Simulation summary

formula & symmetry & functional & shear modulus of elasticity [GPa] & modulus of elasticity in tension [GPa] \\
\hline
orthorhombic KZnScSeS$_2$ & No. 36 & DFT (r2SCAN) & 22 & 55 \\
hexagonal Ca$_2$Pd & No. 189 & DFT (r2SCAN) & 15 & 41 \\
cubic Mo$_2$Zn$_3$Ge & No. 213 & DFT (r2SCAN) & 83 & 216 \\
tetragonal Sc$_2$ZrRu$_2$Zn$_2$ & No. 139 & DFT (PBEsol) & 48 & 126 \\
cubic Hf$_{16}$Ni$_{31}$AgAl$_{16}$ & No. 217 & DFT (r2SCAN) & 46 & 126 \\
orthorhombic TaW$_3$ & No. 63 & DFT (r2SCAN) & 132 & 344 \\
orthorhombic La$_4$Ni$_3$Os & No. 25 & DFT (r2SCAN) & 9 & 26 \\
rhombohedral RbYPt$_4$ & No. 166 & DFT (PBEsol) & 47 & 126 \\
monoclinic B$_9$C$_2$N$_9$ & No. 8 & r2SCAN+rVV10 & 102 & 249 \\
trigonal SnV$_2$I$_6$ & No. 162 & r2SCAN+rVV10 & 15 & 40 \\
trigonal Sr$_3$Bi$_8$CdO$_{24}$ & No. 162 & r2SCAN+rVV10 & 39 & 103 \\
monoclinic CsSc$_3$HfS$_6$ & No. 11 & DFT (r2SCAN) & 25 & 64 \\
orthorhombic YZr$_5$N$_8$ & No. 31 & DFT (r2SCAN) & 83 & 216 \\
triclinic YB$_3$O$_6$ & No. 1 & DFT (r2SCAN) & 29 & 74 \\
monoclinic HgWO$_4$ & No. 15 & r2SCAN+rVV10 & 38 & 101 \\
hexagonal Y$_2$MnOs$_3$ & No. 194 & DFT (r2SCAN) & 47 & 129 \\
orthorhombic Rb$_2$GeBr$_4$ & No. 62 & DFT (r2SCAN) & 5 & 13 \\
monoclinic TaPt$_8$Cu$_3$ & No. 12 & DFT (r2SCAN) & 80 & 217 \\
MnCo7As24 & R-3 & DFT (r2SCAN) & 85 & 205 \\
rhombohedral Be$_6$BCl$_3$F$_{12}$ & No. 160 & DFT (r2SCAN) & 19 & 48 \\
tetragonal CsAcTa$_2$O$_7$ & No. 123 & DFT (r2SCAN) & 48 & 121 \\
HfSnO4 & Pmma & DFT (r2SCAN) & 103 & 266 \\
tetragonal Ta$_2$Se & No. 129 & DFT (r2SCAN) & 36 & 90 \\
rhombohedral Cs$_4$Rb$_6$K$_4$Si$_4$Te$_3$F$_{24}$ & No. 166 & DFT (r2SCAN) & 7 & 17 \\